Computed values

AlGeP (P3m1); DFT-r2SCAN; clamped-ion dielectric permittivity ε(∞) 9.80; ε_ion 1.57; optical index n 3.13; optical birefringence 0.079; below-bandgap Fresnel reflectance 0.266; clamped-ion polarisability 11.4 Å³ per formula unit
ZnB₂C₈N₈ (P3̄m1); r2SCAN and r2SCAN+rVV10; clamped-ion dielectric permittivity ε(∞) 2.48; ε_ion 1.25; optical index n 1.57; optical birefringence 0.012; below-bandgap Fresnel reflectance 0.050; clamped-ion polarisability 22.3 Å³ per formula unit
Ca₃Nb₄O₁₂F₂ (R3̄m); DFT-HSE06; clamped-ion dielectric permittivity ε(∞) 4.34; optical index n 2.08; optical birefringence 0.068; below-bandgap Fresnel reflectance 0.123; clamped-ion polarisability 35.6 Å³ per formula unit
strontium palladium tin oxide Sr₂PdSn₂O₈ (C2/m); DFT-HSE06; clamped-ion dielectric permittivity ε(∞) 3.93; optical index n 1.98; optical birefringence 0.307; below-bandgap Fresnel reflectance 0.108; clamped-ion polarisability 22.2 Å³ per formula unit
lead oxide PbO (Pmn2₁); DFT-HSE06; clamped-ion dielectric permittivity ε(∞) 6.28; optical index n 2.51; optical birefringence 0.207; below-bandgap Fresnel reflectance 0.184; clamped-ion polarisability 5.72 Å³ per formula unit; vs experimental value: PbO (phase not stated): refractive index = 2.51 (at 590 nm), size of the birefringence = 0.13
nickel vanadium oxide Ni₂V₂O₇ (P2₁/c); DFT-HSE06; clamped-ion dielectric permittivity ε(∞) 4.45; optical index n 2.11; optical birefringence 0.124; below-bandgap Fresnel reflectance 0.127; clamped-ion polarisability 16.0 Å³ per formula unit
Cs2ReCl6 (Fm-3m); r2SCAN+rVV10 and HSE06; clamped-ion dielectric permittivity ε(∞) 3.01; ε_ion 1.93; optical index n 1.74; optical birefringence 0.000; below-bandgap Fresnel reflectance 0.072; clamped-ion polarisability 25.2 Å³ per formula unit
silver cadmium gallium oxide AgCd₂GaO₄ (I4̄2m); DFT-HSE06; clamped-ion dielectric permittivity ε(∞) 4.33; optical index n 2.08; optical birefringence 0.036; below-bandgap Fresnel reflectance 0.123; clamped-ion polarisability 14.9 Å³ per formula unit